| Compound | Symmetry | Method | Remark | Result |
|---|---|---|---|---|
| YbAlPO | Pmc2<sub>1</sub> | HSE06 | - | theoretical direct band gap 1.60 eV; theoretical band gap with SOC 1.07 eV; theoretical direct band gap with SOC 1.12 eV |
| C<sub>19</sub>H<sub>10</sub>O<sub>3</sub> | P-1 | HSE06 | - | theoretical direct band gap 2.58 eV; theoretical band gap with SOC 2.55 eV |
| LiCmCl<sub>4</sub> | I4<sub>1</sub>/a | HSE06 | - | theoretical direct band gap 5.87 eV; theoretical band gap with SOC 5.39 eV |
| Ba<sub>2</sub>MnTiS<sub>6</sub> | R-3m | HSE06 | - | theoretical direct band gap 0.37 eV |
| cesium metagermanate | P2<sub>1</sub>/c | HSE06 | - | theoretical direct band gap 4.78 eV; theoretical band gap with SOC 4.78 eV |
| Cs<sub>2</sub>Rb<sub>2</sub>TeSe | P4mm | HSE06 | - | theoretical direct band gap 2.66 eV; theoretical band gap with SOC 2.51 eV; theoretical direct band gap with SOC 2.51 eV |
| TlMgSbS<sub>3</sub> | P2<sub>1</sub>/m | HSE06 | - | theoretical direct band gap 2.07 eV; theoretical band gap with SOC 1.94 eV; theoretical direct band gap with SOC 2.00 eV |
| PbU3O8 | P-1 | r2SCAN+U | - | theoretical direct band gap 0.91 eV; theoretical band gap with SOC 0.73 eV |
| CaMnZr<sub>2</sub>N<sub>4</sub> | Cmcm | HSE06 | - | theoretical direct band gap 0.67 eV |
| C<sub>3</sub>H<sub>6</sub>N<sub>6</sub>O | P2<sub>1</sub>/c | HSE06 | - | theoretical direct band gap 4.39 eV; theoretical band gap with SOC 4.35 eV |
| KYHg<sub>2</sub>F<sub>8</sub> | Pmmm | HSE06 | - | theoretical direct band gap 4.17 eV; theoretical band gap with SOC 4.01 eV; theoretical direct band gap with SOC 4.04 eV |
| NaAgSn<sub>2</sub>Cl<sub>6</sub> | R3 | HSE06 | - | theoretical direct band gap 4.32 eV; theoretical band gap with SOC 4.08 eV; theoretical direct band gap with SOC 4.13 eV |
| KCmS<sub>2</sub> | R-3m | HSE06 | - | theoretical direct band gap 3.09 eV; theoretical band gap with SOC 2.94 eV |
| BiInTe<sub>3</sub> | P2<sub>1</sub>/m | HSE06 | - | theoretical direct band gap 0.72 eV; theoretical band gap with SOC 0.23 eV; theoretical direct band gap with SOC 0.30 eV |
| TlGdBeF<sub>6</sub> | P2<sub>1</sub>/m | HSE06 | - | theoretical direct band gap 6.90 eV; theoretical band gap with SOC 6.59 eV |
| cubic spinel germanium nitride | - | GW (G0W0 from r2SCAN) | - | theoretical direct band gap 3.66 eV; spectral weight of the quasiparticle peak at the VBM 0.79; QP weight at the CBM 0.83; theoretical band gap with SOC 3.57 eV; theoretical direct band gap with SOC 3.63 eV |
| Ba<sub>3</sub>BPS<sub>7</sub> | Pnma | HSE06 | - | theoretical direct band gap 3.26 eV; theoretical band gap with SOC 3.26 eV |
| NaLaPo<sub>2</sub> | R-3m | r2SCAN+rVV10 | - | theoretical direct band gap 2.32 eV; theoretical band gap with SOC 0.90 eV |
| LiTlSe<sub>2</sub> | I-42d | HSE06 | - | theoretical direct band gap 1.67 eV; theoretical band gap with SOC 1.54 eV; theoretical direct band gap with SOC 1.54 eV |
| Ge<sub>7</sub>Si<sub>25</sub> | P1 | HSE06 | - | theoretical direct band gap 1.19 eV; theoretical band gap with SOC 1.05 eV |
| UAu2Na2Te4 | C2/m, No. 12 | HSE06 | - | theoretical direct band gap 0.84 eV |
| RbSm<sub>2</sub>CuSe<sub>4</sub> | Cmcm | HSE06 | 4f levels left out | theoretical direct band gap 1.76 eV |
| CsYVCl<sub>6</sub> | P312 | HSE06 | - | theoretical direct band gap 4.32 eV |
| CsV(C<sub>2</sub>O<sub>4</sub>)<sub>2</sub>·6H<sub>2</sub>O | C2/m | r2SCAN+U+rVV10 | - | theoretical direct band gap 2.18 eV |
| CeMo2O8 | P-3m1 | HSE06 | - | theoretical direct band gap 3.69 eV; theoretical band gap with SOC 3.49 eV; theoretical direct band gap with SOC 3.50 eV |
| BeFe<sub>2</sub>Br<sub>8</sub> | P1 | HSE06 | - | theoretical direct band gap 2.80 eV |
| LiEuTiO<sub>4</sub> | Pbcm | HSE06 | - | theoretical direct band gap 3.07 eV |
| KNa(BH<sub>4</sub>)<sub>2</sub> | R-3m | HSE06 | - | theoretical direct band gap 7.90 eV; theoretical band gap with SOC 7.68 eV |
| Mn<sub>2</sub>Si<sub>2</sub>O<sub>7</sub> | C2/m | HSE06 | - | theoretical direct band gap 3.51 eV |
| Cs<sub>2</sub>RbYF<sub>6</sub> | Fm-3m | r2SCAN | - | theoretical direct band gap 7.24 eV |
| K<sub>2</sub>NaGaSb<sub>2</sub> | Ibam | HSE06 | - | theoretical direct band gap 1.18 eV; theoretical band gap with SOC 0.93 eV; theoretical direct band gap with SOC 1.02 eV |
| Cs<sub>2</sub>AcNpSe<sub>4</sub> | P2/m | HSE06 | - | theoretical direct band gap 1.88 eV |